Computed values

bare ZnO(10-10) in the wurtzite structure, ordered monolayer of the amine C8H19N (R-NH2 → RNH2*, R = octyl), areal density 4.47 nm⁻², 3-molecule supercell by BEEF-vdW on rev-vdW-DF2 geometries (remark: not checked against measurements) → energy of reaction per attached molecule starting from the unfunctionalised substrate and the gas (negative if downhill) -1.43 eV
zinc blende InP, C_P-Cd_In, charge -1, spin 1/2, about C3v symmetry, nucleus: In with 4 P at 2.55 to 2.56 Å, 4.68 Å from the atom with the most spin, mean of 3 alike by DD-PBE0 on HSE06 geometries (remark: the isotropic part lacks core polarization) → Fermi contact hyperfine parameter a of ¹¹⁵In -15.5 MHz, ¹¹⁵In dipolar hyperfine coupling T (A∥ = A_iso + 2T) -0.39 MHz
β-Si3N4(0001) with respective NH2 and NH surface densities of 6.0 and 6.0 nm⁻², reaction N-W(NtBu)2(NMe2)* + NH3 + NH3 → N-W(NtBu)2(NH2)* + HNMe2 + NH3 (co-reactant's ligand exchange; following N-H* + W(NtBu)2(NMe2)2 → N-W(NtBu)2(NMe2)* + HNMe2; the grafted W is bonded to one NH of the surface), cell area 1.50 nm² by transition-state theory on rev-vdW-DF2//r2SCAN+rVV10 (remark: r2SCAN+rVV10 missed its lab check on barriers; a higher saddle may lie on the way) → log10 k for the surface reaction of the adsorbed reactant (k in s⁻¹, 100 °C) -13.0, log10 k for the surface reaction of the adsorbed reactant (k in s⁻¹, 200 °C) -8.2, log10 k for the surface reaction of the adsorbed reactant (k in s⁻¹, 300 °C) -5.1, log10 k for the surface reaction of the adsorbed reactant (k in s⁻¹, 400 °C) -2.9
monoclinic WO3 [P21/c], Cd_W defect by DFT-r2SCAN → distance between Cd and its nearest neighbor O in the +4 charge state 2.05 Å, magnitude of the Cd displacement from its lattice site for defect charge +4 0.20 Å, distance between Cd and its nearest neighbor O in the +3 charge state 2.11 Å, magnitude of the Cd displacement from its lattice site for defect charge +3 0.27 Å, distance between Cd and its nearest neighbor O in the +2 charge state 2.13 Å, magnitude of the Cd displacement from its lattice site for defect charge +2 0.32 Å
unmodified rhodium (111), ordered monolayer of the carboxylic acid C11H5F17O2 (R-COOH → RCOO* + ½ H2, R = 1H,1H,2H,2H-perfluorodecyl), areal density 2.68 nm⁻², 1-molecule supercell by optB88-vdW on rev-vdW-DF2 geometries (remark: this kind of calculation missed its lab check; such changes were mostly too negative; noisy by about 0.05 eV) → work function change upon coating -0.80 eV
gaseous Pt(CH3O)3F3 by r2SCAN-D4//ωB97X-D3(BJ) (remark: the singlet is spin-contaminated, so the true gap may be twice this; strong spin-orbit coupling is left out) → singlet–triplet gap (E_S − E_T) 9.1 kJ mol⁻¹
cubic Cu [Fm-3m], decohesion at a (111) layer of ruthenium atoms substituting for copper, 1 Ru per 3 primitive in-plane unit cells (planar density 6.03 × 10¹⁴ cm⁻²), electrically neutral cell, fracture plane between layers initially 2.06 Å apart by PBEsol on rescaled r2SCAN geometries (remark: not checked against measurements; may be of another magnetic state) → change in unrelaxed cleavage energy per Ru atom with respect to the pristine crystal 0.26 eV, ideal cleavage strength (rigid separation, estimated at the opening where the r2SCAN stress peaks) 26.5 GPa, relative change in peak traction compared with the pure crystal, estimated at the r2SCAN peak opening 11.9 %
amino-functionalized (001) facet of monoclinic-phase HfO2, carrying 3.8 NH2 bridges and 3.8 OH bridges per nm², surface Hf atom (bonded to 5 O, and to O of the adsorbate; 1.4 Å below the adsorbate-free surface's top heavy atom) beside reacted atomic O (turned into H2NO (with NH2 from the slab, on Hf)), surface concentration Γ = 0.95 nm⁻² by PBEsol ΔSCF on r2SCAN+rVV10 geometries (remark: its lab check passed, but had no case like this; the surface is metastable, as it has a lower form; its calibration, in a metal, may not carry over; other products may be lower; less sure for a transition metal in a compound) → Hf 4f7/2 binding energy (referenced to the vacuum level of the adsorbate-free surface, calibrated to one measured line) 20.29 eV
(111)-stacked superlattice of perovskite-structured BaTiO3 and BaSnO3, layers alternately 2 and 2 cation planes thick, unstressed cell, SG R-3m by HSE06 on r2SCAN+rVV10 geometries (remark: not checked against measurements; its symmetry isn't settled) → calculated bandgap 4.05 eV
SiO2 on Si3N4, N atom (bonded to 3 Si at 1.72 to 1.74 Å; 2.5 Å from the defect's centre; 3.2 Å into the amorphous Si3N4 from the interface) at an N dangling bond (backed by two Si) with Se in place of the N (charge 0; 5.6 Å into the amorphous Si3N4 from the interface) in a stack by r2SCAN ΔSCF on HSE06 geometries (remark: atoms' shifts narrowly missed their lab check; one small model of the interface) → N 1s core-electron binding energy shift (ΔCEBE), zeroed at the interior average of the amorphous Si3N4 film without the defect -0.52 eV
RhAl(001)/PbZr0.5Ti0.5O3(001)/RhAl(001) capacitor (P4mm film, Rh-terminated electrodes) under short-circuit boundary conditions, 16 cation planes thick, ending in (Zr,Ti)O2 below and PbO above, ordered alloy, CsCl-type RhAl strained to fit the film, abrupt single-domain model, polarized away from the top interface by RPBE on r2SCAN+rVV10 geometries (remark: the same calculation in HSE06 missed its lab check; the electrode is strained by up to 5.2%; a band edge is near the Fermi level in r2SCAN+rVV10, so carriers may spill into the film) → electron barrier Φ_e at the interface with negative bound polarization charge 1.43 eV, conduction-band offset from the electrode Fermi level (P toward the interface) -0.10 eV, Schottky barrier for holes Φ_Bp (P away from the contact) 1.09 eV, hole barrier Φ_h at the interface with positive bound polarization charge 2.61 eV
α-Al2O3, Te_O defect, spin state with total moment 0 μB for defect charge +6 and 1 μB for defect charge +5 by HISS (remark: it has rearranged away from the named sites; the same atoms are lower as another defect; an unsure charge correction) → mass-weighted displacement ΔQ between charge states +6 and +5 4.78 amu^½ Å, maximum ionic displacement between the +6 and +5 charge states 0.35 Å